SnNiCuPd (space group F-43m) (at 5 GPa) was studied in SCAN, where its density of states within about 0.2 eV of the Fermi level equals 0.463 states/eV per atom and its mean Fermi velocity equals 7.553 10⁵ m/s.